Computed values

ωB97M-V/SMD//B3LYP-D4 with 12 explicit outer waters predicts that the aqueous equilibrium [Co(NO3)2(H2O)3] + NO3⁻ ⇌ [Co(NO3)3(H2O)3]⁻ (ligand, in any protonation state: nitrate) (remark: this method missed its lab check; the method's mean absolute error on like measurements is 2.5 log units) has a binding constant expressed as log10 K at 25 °C of 0.2 and a standard reaction Gibbs energy at 25 °C of -1.3 kJ/mol.

r²SCAN predicts that B on Ga's site next to Be on Ga's site in wurtzite GaN (space group P63mc) (charge 0, Cs symmetry, local vibrational mode: the 6th highest of 11, in a phonon gap) (remark: its lab check passed, but had no case like this) has a harmonic wavenumber of 454 cm⁻¹ and a harmonic vibrational frequency with one ¹⁴N atom 1.69 Å from the defect's Be replaced by ¹⁵N of 449 cm⁻¹.